loss of one O atom from adsorbed MoO2Br2 to the Mo(110) surface, leaving MoOBr2* and O*, at a boron precoverage of 23.2 atoms per nm², 1.12 nm² cell by harmonic transition-state theory on r2SCAN+rVV10//rev-vdW-DF2 (remark: the same calculation in rev-vdW-DF2 missed its lab check on clean surfaces' barriers; may be too fast, as any rise to the separated fragments isn't counted) → common logarithm of the reaction probability per molecule striking the surface from the gas at 300 °C 0.0
CH3CH2I(ads) → C2H5(ads) + I(ads) on chd-precovered (1.9 nm⁻²) Ru(0001), 1.59 nm² cell, chd: 1,3-cyclohexadiene by harmonic transition-state theory on optB88-vdW//rev-vdW-DF2 (remark: the same calculation in rev-vdW-DF2 missed its lab check on clean surfaces' barriers; any barrier to entering the layer is left out; further bonds break past the saddle) → log10 of the unblocked reaction probability per gas-surface encounter at 300 °C (no blocking by the layer) 0.0
splitting of surface-bound N2H4 into 2 surface-bound NH2 fragments on rhodium(111) with a pre-existing fluorine coverage of 11.9 atoms per nm², 1.01 nm² cell by harmonic transition-state theory on rev-vdW-DF2 (remark: this method missed its lab check on clean surfaces' barriers; any barrier to entering the layer is left out) → log10 of the unblocked reaction probability per gas-surface encounter at 300 °C (no blocking by the layer) 0.0